The (110) surface of anatase TiO2 (I41/amd) (4.0 Å film) was studied in DFT-PBEsol, where its surface energy equals 1.6 J/m². In experiments on TiO2 (anatase, I41/amd), the mean surface energy is 0.74 J/m² (anhydrous surface).
rhombohedral Li2MgCoF6 (No. 146) was studied in DFT-HSE06, where its computed widest gap near the Fermi level equals 5.236 eV, its computed gap between filled and empty levels equals 5.236 eV and its largest spin moment on one atom equals 2.727 μB.
Cd incorporated on the In sublattice (Cd_In) (site 2 of 5) in monoclinic In5GaP3As3 (No. 6) (1 of 10 replaced) was studied in DFT-PBEsol, where its substitution energy equals 0.7 eV.
Within PET-OMat-S (machine-learned potential), tetragonal Ti3FeIr2 (No. 123) is found to have a shear modulus (Hill average) of 74.71 GPa, a Young's modulus (Hill average) of 199.2 GPa, an elastic constant C11 of 327.7 GPa, an elastic constant C12 of 107.0 GPa, an elastic constant C13 of 158.2 GPa and an elastic constant C33 of 293.5 GPa.